{"compound": "tetragonal Mn2Fe2Co", "space_group": "I4/mmm", "system": "vanadium incorporated on the manganese sublattice, 1-in-10 replacement", "method": "r²SCAN", "remark": "doubtful", "D(E) averaged from about 0.4 eV below to about 0.4 eV above E_F [states/eV per atom]": 0.493, "near-E_F spin polarization [%]": 27.31, "net μ_spin per cell [Bohr magnetons]": 47.95, "largest on-site spin moment [Bohr magnetons]": 3.201}